DFT results

Formula & System & Method & Remark & Result \\
\hline
amorphous ternary oxide containing indium and gallium in a mole ratio of 2 to 1 & O atom (bonded to 2 In and 1 Ga; to 3 In without the defect; 3.73 Å from the defect) at interstitial H (charge +1; as a hydroxyl; nearest metals Ga at 2.3 Å, Ga at 2.5 Å, In at 2.7 Å, In at 3.1 Å and In at 3.3 Å) & LAK on r2SCAN geometries & such values missed their lab check; a learned potential made the glass; includes a lasting rearrangement of the glass & ¹⁷O quadrupole coupling C_Q (eQV_zz/h) 4.98 MHz \\
a-SiO2 with 4.1 OH/nm² & reaction O-H* + O-Si(SiCl3)Cl2* → (O)2Si(SiCl3)Cl* + HCl (later ligand exchange; following O-H* + Si2Cl6 → O-Si(SiCl3)Cl2* + HCl; the grafted Si is bonded to one O of the surface; SiCl3 = trichlorosilyl), 1.45 nm² supercell & HSE06-D3(BJ)//r2SCAN+rVV10 & r2SCAN+rVV10 missed its lab check on barriers; may be largely strain; one patch of a glass that a learned potential made & ΔE‡ 1.80 eV; reverse activation energy from the adsorbed products 0.97 eV \\
the gas-phase dissociative ionization e⁻ + LaEtCl2 → LaEtCl + Cl⁺ + 2 e⁻ & - & CCSD(T)//ωB97X-D3(BJ) & not checked against measurements & thermodynamic energy threshold E_thr at 0 K 18.22 eV \\
amorphous In-Ga-Zn oxide (In:Ga:Zn = 1:3:6) & O atom (bonded to 1 Ga and 2 Zn; 3.70 Å from the defect) at an O vacancy (charge +2; the missing O was bonded to 1 In and 2 Zn; nearest metals In at 2.1 Å, Zn at 2.3 Å, Zn at 3.0 Å, Ga at 3.3 Å and Zn at 3.4 Å) & HSE06 on r2SCAN geometries & such values missed their lab check; a learned potential made the glass & ¹⁷O quadrupole coupling C_Q (eQV_zz/h) 6.72 MHz \\